Computed values

| crystal | system | theory | remark | result |
|---|---|---|---|---|
| amorphous HfO₂ with no terminating surface groups | reaction Ru(dmbd)(CO)3 → RuC9H10O3* (in which its C bonds to the surface's O; Ru(dmbd)(CO)3 = tricarbonyl(2,3-dimethylbutadiene)ruthenium), 1.19 nm² cell, gas at 10 Pa | transition-state theory on r2SCAN+rVV10 | this method missed its lab check on sticking probabilities; one patch of a glass that a learned potential made | Arrhenius activation energy at 250 °C, relative to the adsorbed state 0.51 eV; log10 A (s⁻¹), reaction from the adsorbed state, 250 °C 11.7; log10 of the rate constant from the adsorbed state in s⁻¹ at 250 °C 6.8; log10 of the reverse rate constant in s⁻¹ at 250 °C 5.6; log10 of forward reaction events per site per second at 250 °C, disregarding the reverse reaction 3.9 |
| pristine Ru(0001) | reaction AlEt3 → AlEt2* + Et* (AlEt3 = triethylaluminium) at a full inhibitor layer of butanethiol (bound by BuSH → C4H9S* + ½ H2; 5.7 per nm²), 1.57 nm² cell, gas at 10 Pa | transition-state theory on rev-vdW-DF2//r2SCAN+rVV10 | not checked against measurements; from a constrained structure, not a true saddle; the inhibitors move aside, over an unknown barrier; with estimated vibrations | log10 of the rate constant from the adsorbed state in s⁻¹ at 250 °C -25.3 |